Calculated properties

ZnO, V(Zn), charge +1, spin 3/2, about C3v symmetry, nucleus: Zn with 4 O at 1.94 to 2.00 Å, 2.0 Å from the atom with the most spin, mean of 6 alike; r2SCAN on HSE06 geometries (remark: the isotropic part lacks core polarization); isotropic ⁶⁷Zn hyperfine coupling a -6.87 MHz; axial ⁶⁷Zn hyperfine coupling b (A∥ = a + 2b) -0.67 MHz
ordered Hf0.5Zr0.5O2 (Pc, #7), F(O), ordered alloy, lowest-energy configuration for each charge state; DD-r2SCAN (remark: not checked against measurements); relaxation volume (charge +1, Fermi level at the valence band top) 0.4 Å³; relaxation volume (charge +1, Fermi level at the conduction band bottom) 2.6 Å³; slope of the formation energy with tensile biaxial strain in the (001) plane (charge +1, Fermi level at the valence band top) -7 meV/%; slope of the formation energy with tensile strain under uniaxial stress along [100] (charge +1, Fermi level at the valence band top) -24 meV/%
clean Mo(110) surface, reaction MoO2Br2 → MoO2Br* + Br* at a full inhibitor layer of acetylacetone (enol) (bound by Hacac → C5H7O2* + ½ H2; 3.3 per nm²), at a gas pressure of 10 Pa, in a 1.54 nm² simulation cell; transition-state theory on r2SCAN+rVV10 (remark: not checked against measurements; from a constrained structure, not a true saddle; the adsorbed precursor is ionized, so this holds only at about one per cell; the inhibitors move aside, over an unknown barrier; the top may be a constrained point on the way into the layer; with estimated vibrations); log10 of the net rate per site in s⁻¹, ignoring competing reactions (250 °C) -12.2; log10 of the net rate per site in s⁻¹, ignoring competing reactions (400 °C) -9.8; log10 of the net rate per site in s⁻¹, ignoring competing reactions (550 °C) -8.1
Si(111) with a monolayer of H (one on each outermost Si atom), etch step (*Si)Ge(OH)3 + HCl(g) → *SiH + GeCl(OH)3(g) (HCl breaking the last Ge-Si back bond), 1.15 nm² surface cell; r2SCAN+rVV10; length of the new Si-H bond in the product 1.50 Å